First-principles data

GeSn3 [P2/m, monoclinic] by LDA => shear modulus (Hill average) 25.12 GPa, Young's modulus (Hill average) 64.38 GPa, Poisson's ratio (Hill average) 0.281, Vickers hardness (empirical estimate) 3.793 GPa, longitudinal speed of sound in a polycrystal 3.784 km/s, transverse speed of sound in a polycrystal 2.087 km/s
In2Ga [P-62m, hexagonal] by WC (remark: doubtful) => density of states within about 0.2 eV of the Fermi level 0.410 states/eV per atom
CoAgNi [P3m1], -2.25% uniaxial strain along [0001], other dimensions held by PBEsol (remark: doubtful) => mean distance to the nearest neighbour 2.451 Å, shortest distance from Ag to its first shell of neighbours 2.625 Å, longest distance from Ag to its first shell of neighbours 2.690 Å
V2MoReSeS7, ultrathin sheet, keeping the W2MoReSeS7 lattice by PBEsol => net moment 0.1 μB/atom
CdZnTe2 [P3m1, trigonal], [11-20] axis strained uniaxially by -1.5% by bond-order (force field) (remark: without LO-TO splitting) => top optical phonon 227 cm-1
NaS [Pm-3m, cubic] by r2SCAN (remark: doubtful: it includes the strain energy of another functional's geometry) => energy of formation -0.6 eV/atom; vs experiment: NaS (P-62m): formation enthalpy = -48.1 kcal/mol, or -1.04 eV/atom (298 K)
TaNbB2 [R-3m, rhombohedral] by PBE => density 10.05 g/cm³, mean distance to the nearest neighbour 2.302 Å, lattice constant a 3.256 Å, lattice constant c 15.94 Å, mean distance from the Nb site to its 6 nearest neighbours 2.302 Å
MgPtAs2 [R3m, rhombohedral] by PET-OMat-S (machine-learned potential) (remark: without LO-TO splitting) => top optical phonon 281 cm-1
Cd2Zn2S3Se [Pm, monoclinic] by PET-OMAD-S+D3(BJ) (machine-learned potential) => lowest optical phonon at the zone centre (negative if imaginary) 26.44 cm⁻¹
TiYAl2O6 [P4/mmm, tetragonal] by PBE => calculated band gap 0.0 eV
BaAgVF6 [P-31c] by PBE+U => largest spin moment on one atom 1.900 μB
WReSe4 [P21/m, monoclinic], pressurized to 2 GPa by PBE+D3(BJ) => longest distance from W to its first shell of neighbours 2.784 Å, change in volume -3.600 %